Calculated properties

## Ga$_{2}$Au$_{2}$Sn (P3m1, #156)
r²SCAN results
density of states within about 0.2 eV of the Fermi level: 0.410 states/eV per atom

## Fe$_{2}$Co$_{5}$Ni$_{2}$Si (P4/mmm, #123)
PBEsol results
remark: doubtful
density of states within about 0.2 eV of the Fermi level: 1.840 states/eV per atom